| compound | symmetry | system | method | remark | result | observed |
|---|---|---|---|---|---|---|
| cubic Pd-Pt-Sn compound PdPt3Sn8 | Pm-3m | - | LAK | doubtful: it includes the strain energy of another functional's geometry | mixing energy relative to PtSn2 and PdSn2 in the Fm-3m structure 5.448 meV/atom | - |
| tetragonal platinum indium germanide (Pt5InGe) | P4/mmm | - | DFT-HSE06 | - | density of states N(E) averaged over approximately EF ± 0.4 eV 0.322 states/eV per atom | - |
| HfZrS | Imm2 | - | DFT-r2SCAN | - | E_f -1.21 eV/atom | - |
| orthorhombic Ag2CaS4Si | I222 | - | DFT-PBEsol | - | atomic volume 20.4 Å³/atom | - |
| tetragonal calcium cobalt manganese germanide (CaCoMnGe2) | I-4m2 | - | DFT-PBEsol | - | density of states N(E) averaged over approximately EF ± 0.2 eV 0.506 states/eV per atom; spin polarization near the Fermi level -21.10 %; VRH shear modulus G 55.90 GPa; Hill-averaged Young's modulus 141.3 GPa; C11 163.8 GPa; C12 53.29 GPa | - |
| Zr3In | P63/mmc | (10-10) surface, 10.8 Å film | HSEsol | - | vacuum work function 3.31 eV | - |
| cubic C6Cs2N6OsZn | Fm-3m | substitutional Rh impurity at the Os site (Rh_Os), 1 in 4 | DFT-r2SCAN | - | unit-cell parameter a 10.65 Å; average of the 6 shortest interatomic distances from the doping site 2.074 Å; ΔV_atom/V_atom 0.837 % | - |
| tetragonal indium sulfide | - | substitutional Ga impurity at the In site (Ga_In) (site 1 of 3), 1 in 16 | vdW-DF3-opt2 | doubtful: it includes the strain energy of another functional's geometry | ΔE_sub 0.11 eV | - |
| tetragonal thorium tetrachloride (ThCl4) | I41/a | - | DFT-r2SCAN | - | E_f -2.53 eV/atom | formation enthalpy = -1186.8 kJ/mol (tetragonal, 298 K) |
| trigonal chromium aluminum fluoride (CrAlF6) | P-31c | substitutional Hg impurity at the Al site (Hg_Al), 1 in 6 | DFT (LDA) | - | net spin magnetisation per cell 17 μ_B; largest atomic spin magnetic moment 2.804 μ_B | - |
| Ga4NP3 | R3m | - | DFT-r2SCAN | - | unit-cell parameter a 3.708 Å; lattice parameter c 36.27 Å | - |
| hexagonal zirconium nickel carbide (Zr4NiC3) | P63/mmc | - | DFT-PBEsol | - | density of states N(E) averaged over approximately EF ± 0.4 eV 0.317 states/eV per atom | - |